DFT results

transition-state theory on rev-vdW-DF2//r²SCAN+rVV10 (no better than guessing on published processes) gives the initial uptake of trihydrido(trimethylamine)aluminium with no inhibitor on clean Cu(111) vs. amorphous SiO2 with 4.1 OH/nm² (precursor partial pressure 10 Pa) (remark: this method missed its lab check on sticking probabilities; first steps on ideal surfaces, not a film's selectivity; one patch of a glass that a learned potential made; the slab has a lower form; this approach missed its lab check on selectivity; uptake on Cu(111) may be too high) a log10 of the uptake selectivity for Cu(111) over SiO2 (ratio of rates) at 150 °C of 0.0, a log10 of the uptake selectivity for Cu(111) over SiO2 (ratio of rates) at 250 °C of 0.0 and a log10 of the uptake selectivity for Cu(111) over SiO2 (ratio of rates) at 350 °C of 0.2.